First-principles data

compound  space group  case  functional  remark  result
MgZrP2  R-3m  -  HSE06  -  near-Fermi-level density of states (DOS, window half-width ≈ 0.2 eV) 0.111 states/eV per atom
CeNiAs  No. 194  -  OFR2  -  near-Fermi-level density of states (DOS, window half-width ≈ 0.2 eV) 1.208 states/eV per atom; near-E_F spin polarization 71.53 %; largest atomic spin magnetic moment 0.774 μB
rock-salt indium phosphide  -  -  revTPSS  -  near-Fermi-level density of states (DOS, window half-width ≈ 0.2 eV) 0.526 states/eV per atom; avg. Fermi velocity v_F 7.185 10⁵ m/s
Au₄SiP  No. 166  -  r2SCAN+SOC  -  near-Fermi-level density of states (DOS, window half-width ≈ 0.2 eV) 0.377 states/eV per atom
Sc₂PBi  No. 194  P = 2 GPa  HISS  -  near-Fermi-level density of states (DOS, window half-width ≈ 0.2 eV) 0.194 states/eV per atom
Ti₂AlN MAX phase  -  biaxially strained by -0.5% in the (0001) plane  PBEsol  -  near-Fermi-level density of states (DOS, window half-width ≈ 0.2 eV) 0.458 states/eV per atom; strain energy per atom 0.740 meV per atom; mean in-plane stress (negative in compression) -1.763 GPa
MnPt₂  No. 71  -  HSE06  not the ground state  near-Fermi-level density of states (DOS, window half-width ≈ 0.2 eV) 0.475 states/eV per atom; near-E_F spin polarization -15.93 %; largest atomic spin magnetic moment 4.378 μB
CaPtGa6  P4/mmm  -  MS1  -  near-Fermi-level density of states (DOS, window half-width ≈ 0.2 eV) 0.289 states/eV per atom
Y₂ZnPd₃  No. 166  -  r²SCAN  -  near-Fermi-level density of states (DOS, window half-width ≈ 0.2 eV) 0.506 states/eV per atom; polycrystalline shear modulus in the Voigt-Reuss-Hill approximation 42.39 GPa; isotropic Young's modulus in the Voigt–Reuss–Hill (VRH) scheme 113.3 GPa; elastic tensor component C11 188.0 GPa; elastic tensor component C12 70.31 GPa; elastic tensor component C13 79.42 GPa
ScTaP₂  No. 123  at the lattice parameters of ScZrP₂  r2SCAN+SOC  -  near-Fermi-level density of states (DOS, window half-width ≈ 0.2 eV) 0.550 states/eV per atom; avg. Fermi velocity v_F 6.219 10⁵ m/s
La2AlTe  P4/mmm  on the lattice of La2GaTe  PBEsol  -  near-Fermi-level density of states (DOS, window half-width ≈ 0.2 eV) 0.780 states/eV per atom; avg. Fermi velocity v_F 3.141 10⁵ m/s; direction-averaged Drude plasma frequency 3.202 eV; Drude plasma frequency for light polarized in the basal plane 3.022 eV; Drude ħω_p (c-axis component) 3.535 eV; orientation-averaged ρλ product 20.36 10⁻¹⁶ Ω m²
Ti₂LiSb₃  No. 115  -  r²SCAN  -  near-Fermi-level density of states (DOS, window half-width ≈ 0.2 eV) 0.574 states/eV per atom; direction-averaged Drude plasma frequency 2.356 eV; Drude plasma frequency for light polarized in the basal plane 2.634 eV; Drude ħω_p (c-axis component) 1.667 eV; orientation-averaged ρλ product 28.44 10⁻¹⁶ Ω m²; in-plane ρλ product 24.86 10⁻¹⁶ Ω m²
NbCoIrSi₂  No. 119  -  HSE12  doubtful: the cells may be in different spin or electronic states, so their differences needn't come from the stated change  near-Fermi-level density of states (DOS, window half-width ≈ 0.2 eV) 0.271 states/eV per atom
La6As3P  Cm  -  HSE06  -  near-Fermi-level density of states (DOS, window half-width ≈ 0.2 eV) 0.468 states/eV per atom
MnCu₈  No. 139  at the lattice parameters of MnPt₈  rev-vdW-DF2  -  near-Fermi-level density of states (DOS, window half-width ≈ 0.2 eV) 0.449 states/eV per atom; near-E_F spin polarization -25.86 %; largest atomic spin magnetic moment 3.957 μB
CaFe₃ZnAl  No. 10  -  PBEsol+SOC  -  near-Fermi-level density of states (DOS, window half-width ≈ 0.2 eV) 0.921 states/eV per atom; largest atomic spin magnetic moment 2.199 μB; largest single-atom μ_orb (magnitude) 0.070 μB